Computed values

V2Mo2O11 (P-1), interstitial Li | r2SCAN (remark: may include the filling of a band) | single-atom lithium binding energy in the host 3.45 eV | insertion voltage for a single Li atom 3.45 V